Calculated properties

r2SCAN meta-GGA run on SiGe (F-43m) at a substitutional In doping level of 2.2×10²⁰ cm⁻³ (Si-site dopant fraction x = 0.926%), ordered alloy, neutral dopants in a periodic supercell, undoped r2SCAN lattice parameters, without SOC (remark: not checked against measurements) finished: depth of EF below the valence-band edge for rigid undoped-host bands with the same hole count = 0.137 eV, DOS at the Fermi level in the rigid-band approximation (undoped host, same hole density) = 2.5e+21 per eV per cm³